Calculated properties

Compound  System  Method  Remark  Result
zircon-type HfO4Si  V_O center, total spin moment of 0 μB in the +2 charge state and 1 μB in the +1 charge state  HSE  one charge is never the lowest (negative U); one vibration describes it poorly; such values missed their lab check  Huang Rhys factor (charge +2, from the geometry of charge +1) 38; effective phonon energy (charge +2, along the +2/+1 configuration coordinate) 68 meV; Huang Rhys factor (charge +1, from the geometry of charge +2) 46; effective phonon energy (charge +1, along the +2/+1 configuration coordinate) 43 meV; emission width at 0 K (electron capture at charge +2) 0.41 eV; emission width at 0 K (hole capture at charge +1) 0.56 eV
alpha-quartz O2Si  N_i center, net spin moment: 1 μB for charge -2, 0 μB for charge -3, metastable defect configuration for charge -3  HSE  one charge is never the lowest (negative U); an unsure charge correction; one vibration describes it poorly; such values missed their lab check  Huang Rhys factor (charge -2, from the geometry of charge -3) 89; effective phonon energy (charge -2, along the -2/-3 configuration coordinate) 21 meV; Huang Rhys factor (charge -3, from the geometry of charge -2) 66; effective phonon energy (charge -3, along the -2/-3 configuration coordinate) 30 meV; emission width at 0 K (hole capture at charge -3) 0.54 eV